Compound; Space group; Theory; Remark; Magnetic moment per atom [μ_B/atom]
Cu2BeSiSe4; I-42m; DFT-r2SCAN; -; 0.0
LiH5TeO6; P1; DFT-PBE; -; 0.0
Cs2S2O3·H2O; C2/m; r2SCAN+rVV10; -; 0.0
Ni3Hg2S2; I2_13; DFT-r2SCAN; the magnetic order is undecided; 0.1
Ta3B4; Immm; DFT-r2SCAN; -; 0.0
BiPdO2Br; Cmcm; r2SCAN+rVV10; -; 0.0
Sr2Zn2Sb3As; I4mm; r2SCAN+rVV10; -; 0.0
Ba4Co3O9; Cm; r2SCAN+U; -; 0.0
Ac6CoInGa; Immm; DFT-r2SCAN; -; 0.0
Mn2(CO3)(SeO3); Pmc2_1; r2SCAN+U; -; 0.0
Ni3Zn; Pm-3m; DFT-PBE; -; 0.3
In(OH)2F·H2O; P2_1; r2SCAN+rVV10; -; 0.0
LiSbO3 (lithium antimonate); Fddd; DFT-HSE06; -; 0.0
K5ScS4; I-4; r2SCAN+rVV10; -; 0.0
NiCrO3; R3c; r2SCAN+U; -; 0.8
K4PbO3; P-1; DFT-PBEsol; -; 0.0
SrLaTaVO6; Pc; DFT-r2SCAN; -; 0.0
V2O3; Cmc21; r2SCAN+U; -; 0.8
TaON (tantalum oxynitride); Pca2_1; DFT-r2SCAN; -; 0.0
Th4Rh7Ge6; Im-3m; DFT-r2SCAN; -; 0.0
Ba3Fe3O8; P-3m1; DFT-r2SCAN; the magnetic order is undecided; 0.3
RbPbBr3 (rubidium lead tribromide); R-3; r2SCAN+rVV10; -; 0.0
CsI; P63/mmc; DFT-r2SCAN; -; 0.0
HfZr2Ir3Sb3; Imm2; DFT-r2SCAN; -; 0.0